Simulation summary

At the DFT-PBE level, tetragonal ordered SrHf0.5Zr0.5O3 in I4/m (-1% biaxial strain in the (001) plane) (remark: doubtful) shows a mh* (harmonic average over directions) of 2.453 m₀.